Simulation summary

TASK on r2SCAN+rVV10 geometries run on 2H-stacked MoS₂ (P63/mmc) in which tellurium substitutes for 1% of the sulfur atoms (impurity density 3.7×10²⁰ cm⁻³), bulk layered structure, periodically repeated neutral impurities, r2SCAN+rVV10 lattice of the pure host, spin-orbit coupling not included (remark: not checked against measurements) finished: electron–dopant coupling strength (RMS matrix element × cell volume, Δk = 0.79 Å⁻¹, 0.01 eV from the CB edge) = 2 eV Å³
LAK on r2SCAN geometries run on Zn₂SnO₄ (P₄₁₂₂):F_O 3.12%, 1.5×10²¹ cm⁻³, neutral charge state, periodic dopant images, 3 Zn and 1 Sn nearest neighbours, cell held at the pristine r2SCAN lattice, site symmetry 1, SOC neglected (remark: not checked against measurements; another form is close in energy, and other methods may prefer it) finished: electron–dopant coupling strength (RMS matrix element × cell volume, Δk = 0.81 Å⁻¹, 1.69 eV from the CB edge) = 15 eV Å³